First-principles data

With HISS, we obtain for the chlorine-on-oxygen substitutional defect in amorphous indium-gallium-zinc oxide (In:Ga:Zn molar ratio of 1:3:6) (EF at CBM, vs. ½Cl2 and ½O2, original O-site coordination: 1 Ga (1.82 Å) + 2 Zn (1.87, 1.94 Å)) (remark: a learned potential made the glass; not checked against measurements; one site in one model; the ion has left its site, so it's more like an interstitial near a neutral vacancy) a formation energy (charge -1) of 2.11 eV.
With DFT-r2SCAN, we obtain for substitutional F on the O site in amorphous In-Zn-O (In:Zn = 1:5) (averaged over sites, Fermi level at EC, chemical potentials from ½F2 and ½O2) (remark: a learned potential made the glass; not checked against measurements; some of its traps are shallow in r2SCAN, and may ionise in a larger cell) a formation energy (charge -1) of 0.88 eV.
Calculations on c-CCCH2CHCCCH2CH/Ir(111) with r2SCAN+rVV10//rev-vdW-DF2 (remark: the same calculation in rev-vdW-DF2 missed its lab check) yield a formation energy (against CH4(g) and H2(g)) of 8.32 eV.
Calculations on a-ZrO2/a-Al2O3 interface with a nearby oxygen vacancy (3.0 Å from interface 1 in a-Al2O3, coordinated by 3 Al, EF at the a-ZrO2 VBM, chemical potential referenced to O2 molecules) with DFT-r2SCAN (remark: one site in one model; not converged with the cell's size; a lower structure may be missing; not checked against measurements) yield a formation energy (charge +2) of -0.52 eV.
Calculations on CH2CN adsorbed on N/Ti-terminated TiN(100) with RPBE//rev-vdW-DF2 (remark: the same calculation in rev-vdW-DF2 missed its lab check) yield a formation energy (against CH4(g), NH3(g) and H2(g)) of 3.34 eV.
Calculations on substitutional F on the O site in amorphous In-Ga-O (In:Ga = 1:2) (EF at CBM, vs. ½F2 and ½O2, original O-site coordination: 1 Ga (1.84 Å) + 2 In (2.11, 2.19 Å)) with DFT-HSE06 (remark: a learned potential made the glass; not checked against measurements; one site in one model) yield a formation energy (charge +1) of -0.33 eV and a formation energy (charge -1) of 0.17 eV.
With r2SCAN+rVV10//rev-vdW-DF2, we obtain for H(ads) on Ru(0001) with an existing NH coverage of 9.8 nm⁻² (supercell area of 1.02 nm²) (remark: the same calculation in rev-vdW-DF2 missed its lab check on clean surfaces) a formation energy (against H2(g)) of -0.30 eV and a change in adsorption energy from the clean surface (positive if weaker) of 0.43 eV.
Calculations on Ni(111) with adsorbed CH2CN with rev-vdW-DF2 (remark: this method missed its lab check) yield a formation energy (against CH4(g), NH3(g) and H2(g)) of 2.72 eV.
Calculations on CH3CH2C surface species on a Mo3Si(110) slab with silicon termination with RPBE//rev-vdW-DF2 (remark: the same calculation in rev-vdW-DF2 missed its lab check) yield a formation energy (against CH4(g) and H2(g)) of 3.22 eV.
With HISS, we obtain for a near-interfacial V_O center in the Al2O3 (amorphous)/β-Ga2O3(-201) stack (5.4 Å into the amorphous Al2O3 from interface 2, at a site bonded to 3 Al, Fermi level at the VBM of β-Ga2O3, against O2 molecules) (remark: one site in one model; not checked against measurements) a formation energy (charge 0) of 6.33 eV.
With optB88-vdW//rev-vdW-DF2, we obtain for MoCl adsorbed on Mo(110) precovered with 23.2 B per nm² (1.12 nm² cell) (remark: the same calculation in rev-vdW-DF2 missed its lab check on clean surfaces) a formation energy (against Mo(s), HCl(g) and H2(g)) of -2.97 eV and a change in adsorption energy from the clean surface (positive if weaker) of -2.11 eV.
With HISS, we obtain for self-trapped holes (a peroxide at charge +2) in amorphous In2O3 (on atoms within a few Å of an O site at the top of the valence band, originally bonded to In at 2.03 Å, In at 2.07 Å, In at 2.07 Å, Fermi level at the conduction band minimum, against the perfect film) (remark: a learned potential made the glass; not checked against measurements, and a related check on crystals missed; a single hole may be bound too weakly; one site in one model) a formation energy (charge +1) of 2.10 eV.
Calculations on a-Al2O3/a-InGaZnO4 interface with a nearby oxygen vacancy (interface 1, depth 1.2 Å into a-Al2O3, CN(Al) = 2, CN(Ga) = 1, Fermi energy at the a-InGaZnO4 VBM, molecular O2 as reference) with DFT-r2SCAN (remark: one site in one model; includes a wider rearrangement of the stack; not converged with the cell's size; not checked against measurements) yield a formation energy (charge +1) of 3.21 eV and a formation energy (charge 0) of 4.72 eV.
With rev-vdW-DF2, we obtain for Nb(CH3NCH2) surface species on a NbSi2(10-12) slab with silicon termination (remark: this method missed its lab check) a formation energy (against Nb(s), CH4(g), NH3(g) and H2(g)) of 1.28 eV.
Calculations on interstitial hydrogen near the interface between amorphous Al2O3 and the underlying amorphous InGaZn4O7 (within amorphous Al2O3, 0.8 Å off interface 1, attached to 1 O in charge state q = +1, to 1 Ga in charge state q = -1, electron chemical potential at the VBM of a-InGaZn4O7, H2 molecules as reference) with HISS (remark: one site in one model; not checked against measurements) yield a formation energy (charge +1) of -3.28 eV.
Calculations on CH3N(C)CH3 on the mixed aluminum/cobalt-terminated CoAl (110) surface with r2SCAN+rVV10//rev-vdW-DF2 (remark: the same calculation in rev-vdW-DF2 missed its lab check; the slab's lower magnetic state isn't used) yield a formation energy (against CH4(g), NH3(g) and H2(g)) of 2.26 eV.
With RPBE//rev-vdW-DF2, we obtain for BBB surface species on a RuAl(100) slab with aluminum termination (remark: the same calculation in rev-vdW-DF2 missed its lab check) a formation energy (against BH3(g) and H2(g)) of -0.74 eV.
Calculations on V_O in a-In-Ga-Zn-O (In:Ga:Zn = 3:1:1) (mean over sites, Fermi level at the conduction band minimum, against ½O2) with DD-PBE0 (remark: a learned potential made the glass; not checked against measurements) yield a formation energy (charge +2) of 3.36 eV.
Calculations on substitutional F on the O site in amorphous In-Zn-O (In:Zn = 1:2) (O site with original O–In bond lengths of 2.11, 2.13, 2.26 and 2.32 Å, EF at the CBM, referenced to ½F2 and ½O2) with HSE06 (relaxed in HSE06) (remark: a learned potential made the glass; not checked against measurements; one site in one model; includes a lasting rearrangement of the glass) yield a formation energy (charge +1) of -1.09 eV.
With DFT-HSE06, we obtain for amorphous Ga2O3 containing an O_i defect (mean over 5 sites with 4 Ga around the defect's anion, Fermi level at the conduction band minimum, against ½O2) (remark: a learned potential made the glass; not checked against measurements, and a related check on crystals missed) a formation energy (charge -2) of -2.17 eV.
Calculations on CHC adsorbed on Mo/N-terminated β-Mo2N(001) with optB88-vdW//rev-vdW-DF2 (remark: the same calculation in rev-vdW-DF2 missed its lab check) yield a formation energy (against CH4(g) and H2(g)) of 2.12 eV.
Calculations on surface-bound AlH2 on aluminum-terminated θ-CuAl2(001) with r2SCAN+rVV10//rev-vdW-DF2 (remark: the same calculation in rev-vdW-DF2 missed its lab check) yield a formation energy (against Al(s) and H2(g)) of -0.35 eV.
With r2SCAN+rVV10//rev-vdW-DF2, we obtain for c-C(CF3)CHC(CF3)OSiO/Rh(111) (remark: the same calculation in rev-vdW-DF2 missed its lab check; the slab's lower magnetic state isn't used) a formation energy (against HF(g), CH4(g), H2O(g), SiH4(g) and H2(g)) of 6.72 eV.
With optB88-vdW//rev-vdW-DF2, we obtain for W(110) with adsorbed BBr (remark: the same calculation in rev-vdW-DF2 missed its lab check) a formation energy (against BH3(g), HBr(g) and H2(g)) of -2.55 eV.
Calculations on interstitial H near the interface of Si3N4 on the polar faces of Al0.25Ga0.75N (5.8 Å into the Al0.25Ga0.75N from interface 2, the N face, (000-1), of Al0.25Ga0.75N against Si3N4, bonded to 1 N at charge +1, bonded to 3 Al at charge -1, Fermi level at the VBM of Al0.25Ga0.75N, against H2 molecules) with HISS (remark: one site in one model; the H stays a proton, with its electrons on the stack's own atoms; not checked against measurements) yield a formation energy (charge 0) of 2.95 eV.
Calculations on tmm adsorbed on Si-terminated tetragonal WSi2(112) (tmm: trimethylenemethane) with rev-vdW-DF2 (remark: this method missed its lab check) yield a formation energy (against CH4(g) and H2(g)) of 2.61 eV.
Calculations on atomic P surface species on the Al-terminated (110) face of Al3Ti with RPBE//rev-vdW-DF2 (remark: the same calculation in rev-vdW-DF2 missed its lab check) yield a formation energy (against PH3(g) and H2(g)) of -0.62 eV.
Calculations on CH3CCHC(CH3)O on the mixed cobalt/silicon-terminated CoSi (100) surface with RPBE//rev-vdW-DF2 (remark: the same calculation in rev-vdW-DF2 missed its lab check) yield a formation energy (against CH4(g), H2O(g) and H2(g)) of 6.25 eV.
Calculations on an O vacancy holding one H in amorphous In-Ga oxide (In:Ga = 1:5) (mean over 12 sites with 3 Ga around the site, Fermi level at the conduction band minimum, against ½O2 and ½H2) with DFT-HSE06 (remark: a learned potential made the glass; not checked against measurements; some of its traps are shallow in r2SCAN, and may ionise in a larger cell) yield a formation energy (charge -1) of 4.47 eV.
With RPBE//rev-vdW-DF2, we obtain for Ta(C2H5)(CH3)3Cl adsorbed on Al-terminated Al3Ta(110) (remark: the same calculation in rev-vdW-DF2 missed its lab check) a formation energy (against Ta(s), CH4(g), HCl(g) and H2(g)) of 4.29 eV.
Calculations on the nitrogen-on-oxygen substitutional defect in amorphous indium-gallium-zinc oxide (In:Ga:Zn molar ratio of 1:3:2) (host O site (original neighbors: Ga 1.84 Å, Zn 1.88 Å, In 2.22 Å), Fermi level: CBM, references: 1/2 N2, 1/2 O2) with HSE06 (relaxed in HSE06) (remark: a learned potential made the glass; not checked against measurements, and a related check on crystals missed; one site in one model) yield a formation energy (charge +1) of 6.25 eV and a formation energy (charge -1) of 3.06 eV.
Calculations on an O2 molecule at an interstitial site in amorphous InGaZnO with an In:Ga:Zn ratio of 5:1:6 (at a site beside a void where it rests at charge 0 as a triplet O2 molecule, with O bonded to Zn at 2.33 Å, and O bonded to In at 2.56 Å, Fermi level at the conduction band minimum, against O2 gas) with DFT-HSE06 (remark: a learned potential made the glass; not checked against measurements, and a related check on crystals missed; without dispersion; one site in one model) yield a formation energy (charge 0) of 1.52 eV and a formation energy (charge -2) of 0.52 eV.